compound & symmetry & theory & result \\
\hline
1T-GeTe2 & P-3m1 & r2SCAN+D4 & highest plasma frequency of any direction 4.97 eV; resistivity times mean free path 15.8 10⁻¹⁶ Ω m²; resistivity times mean free path, along the best axis 13.3 10⁻¹⁶ Ω m²; resistivity times mean free path, along the worst axis 25.7 10⁻¹⁶ Ω m² \\
tetragonal PdTi$_4$ & I4/mmm, tetragonal & r2SCAN meta-GGA & density 5.98 g/cm³; energy above competing phases 40 meV/atom; cohesive energy 4.80 eV/atom; states at Fermi level 0.87 per eV per atom \\
cubic InAuNb$_6$ & Pm$\bar{3}$, cubic & r2SCAN meta-GGA & energy of formation -0.1 eV per atom \\
NaLiMo2O2Br2F8 & P-1 & rev-vdW-DF2 & theoretical band gap 1.3 eV \\